Calculations on tetragonal AsBaY in I4/mmm (under biaxial strain of +1% in the (110) plane) with rSCAN yield a theoretical band gap of 0.0 eV. Calculations on monoclinic ordered Sn0.125Ge0.875Se in Cm (under biaxial strain of +2.4% in the (001) plane) with rVV10 yield a theoretical band gap of 0.9 eV.